Simulation summary

Formula & Symmetry & Case & Method & Remark & Result \\
\hline
(0001) trigonal Mg$_{3}$Pd$_{4}$Al$_{2}$ surface & P$\bar{3}$m1 & 8.4 Å slab & HSE06 & - & theoretical band gap 0.00 eV \\
monoclinic ordered W$_{0.2}$Mo$_{0.8}$Se$_{2}$ & Cm & - & HSEsol & doubtful & electron effective mass 0.56 m₀ \\
HfTiCu & P4/mmm & Zr substituting for Hf, 1 in 8 & r2SCAN+D3(BJ)-ATM & - & average DOS within approximately ±0.4 eV of the Fermi level 0.648 states/eV per atom \\
monoclinic Pb$_{2}$CdO$_{2}$Cl$_{2}$ & C2/m & 2D sheet, 1L & TM & - & ionization potential 5.97 eV \\